[r2SCAN+D3(BJ)] InAl2N3 [I-4m2]: calculated VBM–CBM gap = 2.2 eV
[DFT (PBEsol)] ordered Nb0.5Ta0.5Mo [Fm-3m]: ρ(300 K) = 4 micro-ohm cm
[PET-OMAD-S (machine-learned potential)] PbAs2O6 [P-31m]: B_0 = 117 GPa
[r2SCAN meta-GGA] sudburyite (PdSb) [P63/mmc]: ρ(300 K) = 15 micro-ohm cm